Calculated properties

Within r2SCAN+rVV10, ZrSe2 on WS2 is found to have a binding energy of 15.8 meV/Å², a spacing of 3.40 Å and an interface dipole of 0.0583 eV. Within r2SCAN+rVV10, MoSeTe on WSe2 is found to have a binding energy of 17.4 meV/Å², a spacing of 3.76 Å and an interface dipole of -0.0487 eV.